Computed values

DFT-r2SCAN run on Na2O (space group Pnma) finished: energy of formation = -1.35 eV/atom; vs experiment: Na2O (Fm-3m): formation enthalpy = -99.45 kcal/mol (291 K)